Calculated properties

r2SCAN meta-GGA predicts that the Sr-Ca-Ag compound SrCa₃Ag [P2₁/m, monoclinic] has a field gradient Vzz (Sr) of -2.03 ×10²¹ V/m², a field gradient's asymmetry (Sr) of 0.07, a quadrupole coupling size (Sr) of 15.0 MHz, a highest NQR line (Sr) of 2.50 MHz, a field gradient Vzz (Ag) of -4.61 ×10²¹ V/m² and a field gradient's asymmetry (Ag) of 0.90. r2SCAN meta-GGA predicts that PdAuBi [I4mm] has an energy of formation of -0.1 eV per atom. r2SCAN meta-GGA predicts that the Hf-Pt-Cu compound HfPt₂Cu [I4/mmm, tetragonal] has a states at the Fermi level per eV per atom of its element (Hf 5d) of 0.61, a states at the Fermi level per eV per atom of its element (Pt 5d) of 0.14 and a states at the Fermi level per eV per atom of its element (Cu 3d) of 0.097. r2SCAN meta-GGA gives Ta4Fe7Si6 [Im-3m] a net moment of 0.0 μB per atom. r2SCAN meta-GGA gives the Ca-Au-Zn compound Ca₆Au₅Zn [Immm, orthorhombic] a mean Bader charge (Ca) of 1.37 e, a mean Bader charge (Au) of -1.46 e and a mean Bader charge (Zn) of -0.91 e. r2SCAN meta-GGA gives CaRh2TeO6 [R3] an energy above hull of 103 meV/atom, a cohesive energy of 4.64 eV/atom, a density of 6.57 g/cm³ and a formation energy with spin-orbit coupling of -1.407 eV/atom. r2SCAN+rVV10 gives Rb₂TaBr₄Cl₂ [C2/m, monoclinic] an electron mass (at 10° from a) of 2.7 m_e, an electron mass (at 10° from the normal to the ab plane) of 5.2 m_e and an electron mass (along b) of 7.3 m_e. r2SCAN meta-GGA gives ordered CsSr₀.₅Ca₀.₅F₃ [P4/mmm, tetragonal] a quadrupole coupling size (Sr) of 33.3 MHz, a highest NQR line (Sr) of 5.55 MHz, a field gradient Vzz (Ca) of -2.51 ×10²¹ V/m², a field gradient's asymmetry (Ca) of 0.00, a quadrupole coupling size (Ca) of 2.48 MHz and a highest NQR line (Ca) of 0.531 MHz. HSE06 hybrid DFT gives the calcium aluminum fluoride Ca₂AlF₈ [C2/m, monoclinic] a calculated band gap of 1.9 eV. r2SCAN+rVV10 predicts that K₂CuHCl₆ [P2₁/c, monoclinic] has an energy of formation of -1.3 eV per atom. r2SCAN meta-GGA predicts that TlInP₂S₇ [C2, monoclinic] has a r2SCAN gap without the coupling of 2.25 eV. r2SCAN+rVV10 gives the titanium niobium sulfide Ti₂NbS₆ [C2/m, monoclinic] a wavelength (dip in reflectance) of 430 nm and a reflectance (dip in reflectance) of 19 %. r2SCAN meta-GGA gives the cerium gadolinium oxide Ce₈Gd₂O₁₉ [P-4m2, tetragonal] a field gradient Vzz (Gd) of -12.1 ×10²¹ V/m², a field gradient's asymmetry (Gd) of 0.37, a quadrupole coupling size (Gd) of 370 MHz and a highest NQR line (Gd) of 189 MHz. r2SCAN+rVV10 predicts that CsPaSe₂Cl [P2₁/m, monoclinic] has an energy of formation of -1.9 eV per atom. r2SCAN+U shifted to the HSE06 gap gives FeGa2GeO6 [C2/c] a refractive index at long wavelengths of 1.94, an electronic permittivity of 3.75, a refractive index at 589 nm of 1.98, a birefringence at long wavelengths of 0.044, a birefringence at 589 nm of 0.049 and an onset of direct absorption at 1 per μm of 3.47 eV. r2SCAN+U gives the manganese platinum iridium oxide MnPtIrO₆ [P-31c, trigonal] an elastic constant (C11) of 248 GPa, an elastic constant (C12) of 93.2 GPa, an elastic constant (C13) of 62.2 GPa, an elastic constant (C33) of 114 GPa, an elastic constant (C44) of 53.5 GPa and an elastic constant (C15) of -25.9 GPa. r2SCAN+U shifted to the HSE06 gap gives the strontium iron protactinium oxide Sr₂FePaO₆ [Fm-3m, cubic] an onset of direct absorption at 10 per μm of 4.68 eV, a direct absorption at 589 nm of 0.00 per μm and an efficiency of an ideal solar cell 0.5 μm thick by direct absorption of 0.3 %. r2SCAN+rVV10 gives Sr4Sb2N [I4/mmm] a states at the Fermi level of 0.50 per eV per atom. r2SCAN meta-GGA predicts that AgPd(CO₃)₂ [P-1, triclinic] has an electron mass (at 11° from [1−10]) of 4.7 m_e, an electron mass (at 20° from the normal to the ac plane) of 11 m_e and an electron mass (at 14° from c) of 17 m_e. r2SCAN meta-GGA gives Sr3Ag2Zn2 [C2/m] a nearest neighbours (Zn–Zn) of 2.54 Å, a nearest neighbours (Ag–Zn) of 2.70 Å and a nearest neighbours (Sr–Zn) of 3.20 Å. r2SCAN meta-GGA predicts that the titanium ruthenium phosphide TiRuP [Pnma, orthorhombic] has a states at the Fermi level per eV per atom of its element (Ti 3d) of 1.12, a states at the Fermi level per eV per atom of its element (Ru 4d) of 0.76 and a states at the Fermi level per eV per atom of its element (P 3p) of 0.14. r2SCAN+U+rVV10 shifted to the HSE06 gap predicts that Mn(HSO₄)₂·H₂O [P2₁/c, monoclinic] has an onset of direct absorption at 1 per μm of 6.86 eV, a calculated onset above band gap of 0.64 eV, an onset of direct absorption at 10 per μm of 8.46 eV, a direct absorption at 589 nm of 0.00 per μm and an efficiency of an ideal solar cell 0.5 μm thick by direct absorption of 0.0 %. r2SCAN meta-GGA gives Cr₃GeN [P-4m2, tetragonal] a mean Bader charge (Cr) of 0.90 e, a mean Bader charge (Ge) of -0.99 e and a mean Bader charge (N) of -1.72 e. r2SCAN meta-GGA predicts that the lanthanum magnesium zinc germanide LaMgZn₂Ge₂ [P-3m1, trigonal] has a permittivity at 633 nm (ε1) of 2.0 and a permittivity at 633 nm (ε2) of 21. r2SCAN meta-GGA predicts that the hafnium copper arsenide HfCuAs₂ [P4/nmm, tetragonal] has a reflectance (450 nm) of 48 %, a reflectance (550 nm) of 51 %, a reflectance (633 nm) of 55 % and a reflectance (650 nm) of 55 %. r2SCAN meta-GGA gives the V-Co compound V₂Co [P4₂/mnm, tetragonal] a states at the Fermi level of 0.95 per eV per atom. r2SCAN meta-GGA gives the Ti-Ir-Pd compound Ti₂IrPd [P4/mmm, tetragonal] a states at the Fermi level of 0.70 per eV per atom. r2SCAN meta-GGA predicts that the Y-Ag-Ga compound Y₃AgGa [Cmcm, orthorhombic] has a mean Bader charge (Y) of 1.22 e, a mean Bader charge (Ag) of -1.57 e and a mean Bader charge (Ga) of -1.84 e. r2SCAN meta-GGA gives CsCa(CO₃)F [P-62m, hexagonal] a mean electron mass of 0.58 electron masses. r2SCAN shifted to the HSE06 gap+SOC gives the bismuth copper selenide BiCuSe₂ [Pnma, orthorhombic] a refractive index at 589 nm (along a) of 4.02, a refractive index at 589 nm (along b) of 4.05 and a refractive index at 589 nm (along c) of 4.06. r2SCAN+rVV10 gives the magnesium rhodium fluoride MgRhF₆ [C2/m, monoclinic] a mean Bader basin volume (Mg) of 4.6 Å³, a mean Bader basin volume (Rh) of 10.5 Å³ and a mean Bader basin volume (F) of 13.5 Å³. r2SCAN meta-GGA predicts that Ba2TiO4 [I4/mmm] has a quadrupole coupling size (Ti) of 23.7 MHz and a highest NQR line (Ti) of 5.09 MHz.